DFT results

## SrSi2 in P63mc, No. 186
WC results
DOS near EF (about ±0.2 eV): 0.150 states/eV per atom

## Sn7Si in P-43m
r2SCAN meta-GGA results
DOS near EF (about ±0.2 eV): 0.036 states/eV per atom

## MoV2Te6 in C2/m, No. 12, -1.5% uniaxial strain along [010]
HSE06+D3(BJ) results
remark: doubtful
DOS near EF (about ±0.2 eV): 0.245 states/eV per atom

## AlMo2 in Fmmm, No. 69
N12 results
DOS near EF (about ±0.2 eV): 0.657 states/eV per atom
⟨vF⟩: 5.261 10⁵ m/s
direction-averaged Drude plasma frequency: 6.056 eV
ρ0λ averaged over transport directions: 8.185 10⁻¹⁶ Ω m²

## WHfS2Se2 in C2/m, No. 12
TM results
DOS near EF (about ±0.2 eV): 0.550 states/eV per atom

## RaRbF6 in Pm-3, No. 200
r²SCAN+SOC results
DOS near EF (about ±0.2 eV): 1.323 states/eV per atom

## PtMn in Pm-3m
HSE12 results
remark: not the ground state
DOS near EF (about ±0.2 eV): 0.267 states/eV per atom
DOS spin polarization near EF: -8.87 %
maximum site-projected spin moment: 4.394 μ_B
observed: PtMn (tetragonal, P4/mmm): ordered moment 4.3 μB (for Mn, 290 K)

## Al3CuNiZnY3 in P-6, No. 174
WC results
DOS near EF (about ±0.2 eV): 0.744 states/eV per atom